Calculated properties

## AlF3 (aluminum trifluoride) in R-3m
WC results
shear modulus (Hill average): 81.55 GPa
Young's modulus (Hill average): 201.2 GPa
elastic constant C11: 228.7 GPa
elastic constant C12: 59.73 GPa
elastic constant C13: 90.41 GPa
elastic constant C33: 194.2 GPa

## Zn3STe2 in C222
Stillinger-Weber (force field) results
shear modulus (Hill average): 30.42 GPa
Young's modulus (Hill average): 81.20 GPa
highest zone-centre vibration of the computed cell: 416.9 cm⁻¹

## InGa2As3 in Cm
SevenNet-0+D3(BJ) (machine-learned potential) results
shear modulus (Hill average): 21.79 GPa
Young's modulus (Hill average): 58.14 GPa

## ZnCd3Te2Se2 in Cmm2
DFT (PBE) results
shear modulus (Hill average): 15.93 GPa
Young's modulus (Hill average): 42.41 GPa
highest zone-centre vibration of the computed cell: 169.6 cm⁻¹
energy of mixing from Cd3ZnSe4 and Cd3ZnTe4 in the P-43m structure: 14.87 meV/atom
Poisson's ratio (Hill average): 0.331
longitudinal speed of sound in a polycrystal: 3.412 km/s

## MoRb4Se4 in P-43m
PET-OMat-S (machine-learned potential) results
shear modulus (Hill average): 6.89 GPa
Young's modulus (Hill average): 17.65 GPa
elastic constant C11: 25.69 GPa
elastic constant C12: 7.22 GPa
elastic constant C44: 5.66 GPa
highest zone-centre vibration of the computed cell: 253.8 cm⁻¹

## Ga3NPAs in P3m1
SevenNet-l3i5 (machine-learned potential) results
shear modulus (Hill average): 32.21 GPa
Young's modulus (Hill average): 85.32 GPa
elastic constant C11: 126.8 GPa
elastic constant C12: 67.53 GPa
elastic constant C13: 44.55 GPa
elastic constant C33: 163.6 GPa

## Cu4Co in C2/m
MEAM (force field) results
shear modulus (Hill average): 55.11 GPa
Young's modulus (Hill average): 148.0 GPa
Poisson's ratio (Hill average): 0.343
longitudinal speed of sound in a polycrystal: 5.104 km/s
transverse speed of sound in a polycrystal: 2.497 km/s
elastic Debye temperature: 367.1 K

## WTa2CN2 in Amm2
PET-MAD-S 1.6 (machine-learned potential) results
shear modulus (Hill average): 206.3 GPa
Young's modulus (Hill average): 498.7 GPa

## Nb2Ti3CN4 in Cm
PET-MAD-S 1.6 (machine-learned potential) results
shear modulus (Hill average): 142.9 GPa
Young's modulus (Hill average): 363.3 GPa
Poisson's ratio (Hill average): 0.271

## Pb2ZrTiO6 (PZT 50/50) in P4/mmm
DFT (PBEsol) results
shear modulus (Hill average): 89.49 GPa
Young's modulus (Hill average): 230.1 GPa
elastic constant C11: 298.1 GPa
elastic constant C12: 136.7 GPa
elastic constant C13: 106.0 GPa
elastic constant C33: 317.1 GPa
observed: PbZr0.5Ti0.5O3 (alloy): shear modulus 30 GPa (ceramic, sample possibly porous)

## SnGeSeTe in R3m
PET-MAD-S 1.6 (machine-learned potential) results
remark: doubtful: it relaxed to a cell whose proportions differ from the given one's by over 8%
shear modulus (Hill average): 18.31 GPa
Young's modulus (Hill average): 44.96 GPa
elastic constant C11: 68.85 GPa
elastic constant C12: 16.55 GPa
elastic constant C13: 20.90 GPa
elastic constant C33: 24.52 GPa

## ZnMg4CdO6 in P1
MACE-MPA-0 (machine-learned potential) results
shear modulus (Hill average): 37.64 GPa
Young's modulus (Hill average): 101.0 GPa
highest zone-centre vibration of the computed cell: 528.7 cm⁻¹
energy of mixing from CdZn5O6 and CdMg5O6 in the R3 structure: -3.548 meV/atom

## Sn2GeSi5 in Amm2
DFT (PBEsol) results
shear modulus (Hill average): 44.26 GPa
Young's modulus (Hill average): 110.5 GPa
highest zone-centre vibration of the computed cell: 461.1 cm⁻¹
energy of mixing from Ge3Si5 and Sn3Si5 in the Amm2 structure: -13.65 meV/atom
Poisson's ratio (Hill average): 0.248
Vickers hardness (empirical estimate): 6.683 GPa

## Nb3Ta3Hf2C8 in Cm
PET-OMat-S (machine-learned potential) results
shear modulus (Hill average): 177.1 GPa
Young's modulus (Hill average): 438.6 GPa
Poisson's ratio (Hill average): 0.238

## Ag3Al in Pm-3m
MACE-MPA-0 (machine-learned potential) results
shear modulus (Hill average): 25.80 GPa
Young's modulus (Hill average): 70.06 GPa
energy of mixing from Al and Ag in the Fm-3m structure: -47.97 meV/atom
Poisson's ratio (Hill average): 0.358
longitudinal speed of sound in a polycrystal: 3.708 km/s
transverse speed of sound in a polycrystal: 1.746 km/s

## In5P4As in Imm2
SevenNet-0 (machine-learned potential) results
shear modulus (Hill average): 26.88 GPa
Young's modulus (Hill average): 69.31 GPa
Poisson's ratio (Hill average): 0.289
Vickers hardness (empirical estimate): 4.059 GPa
longitudinal speed of sound in a polycrystal: 4.360 km/s
transverse speed of sound in a polycrystal: 2.374 km/s

## AgCu in P3m1
PET-OMat-S (machine-learned potential) results
shear modulus (Hill average): 29.94 GPa
Young's modulus (Hill average): 82.24 GPa
elastic constant C11: 152.4 GPa
elastic constant C12: 98.58 GPa
elastic constant C13: 76.22 GPa
elastic constant C33: 167.4 GPa

## In4P3Sb in P-43m
DFT-LDA results
shear modulus (Hill average): 28.69 GPa
Young's modulus (Hill average): 74.63 GPa
elastic constant C11: 88.23 GPa
elastic constant C12: 49.46 GPa
elastic constant C44: 37.32 GPa
Poisson's ratio (Hill average): 0.301

## ScIn2AlGa2N6 in Cm
PET-OMat-S (machine-learned potential) results
shear modulus (Hill average): 67.64 GPa
Young's modulus (Hill average): 175.7 GPa
highest zone-centre vibration of the computed cell: 699.5 cm⁻¹
energy of mixing from ScIn2Ga3N6 and ScIn2Al3N6 in the Cm structure: -0.779 meV/atom
Poisson's ratio (Hill average): 0.299
longitudinal speed of sound in a polycrystal: 6.591 km/s

## AlIn2GaN4 in P-42m
PET-OMat-S (machine-learned potential) results
shear modulus (Hill average): 80.95 GPa
Young's modulus (Hill average): 204.8 GPa
energy of mixing from AlIn3N4 and AlGa3N4 in the P-43m structure: 29.31 meV/atom
Poisson's ratio (Hill average): 0.265
Vickers hardness (empirical estimate): 12.22 GPa
longitudinal speed of sound in a polycrystal: 6.552 km/s

## Rh3Pt5 in I4/mmm
DFT (PBE) results
shear modulus (Hill average): 93.96 GPa
Young's modulus (Hill average): 250.7 GPa
Poisson's ratio (Hill average): 0.334
longitudinal speed of sound in a polycrystal: 4.613 km/s
transverse speed of sound in a polycrystal: 2.303 km/s
elastic Debye temperature: 311.6 K

## Tl2Ag2AsCl in Pmn21
SevenNet-0 (machine-learned potential) results
shear modulus (Hill average): 5.12 GPa
Young's modulus (Hill average): 14.33 GPa
Poisson's ratio (Hill average): 0.401
longitudinal speed of sound in a polycrystal: 2.087 km/s
transverse speed of sound in a polycrystal: 0.848 km/s
elastic Debye temperature: 93.48 K

## CsSrF3 in Pm-3m
DFT (PBE) results
shear modulus (Hill average): 19.36 GPa
Young's modulus (Hill average): 49.78 GPa
elastic constant C11: 82.90 GPa
elastic constant C12: 16.69 GPa
elastic constant C44: 13.30 GPa
Poisson's ratio (Hill average): 0.286

## Ga7As2P2Sb3 in P1
DFT (PBE) results
shear modulus (Hill average): 37.02 GPa
Young's modulus (Hill average): 91.21 GPa
highest zone-centre vibration of the computed cell: 333.1 cm⁻¹
energy of mixing from Ga7As4Sb3 and Ga7P4Sb3 in the R3 structure: 1.637 meV/atom
Poisson's ratio (Hill average): 0.232
Vickers hardness (empirical estimate): 5.590 GPa